DFT results

a-InGaZnO4 (low density, 5.24 g/cc), Zn atom (bonded to 4 O; 3.73 Å from the defect) at an O vacancy holding two H (charge 0; as two H on metals; the missing O was bonded to 2 In and 1 Ga; nearest metals Ga at 1.8 Å, In at 2.3 Å, In at 2.4 Å, Ga at 3.2 Å and Ga at 3.4 Å); LAK on r2SCAN geometries (remark: such values missed their lab check; a learned potential made the glass); ⁶⁷Zn quadrupole coupling constant (C_Q): 25.6 MHz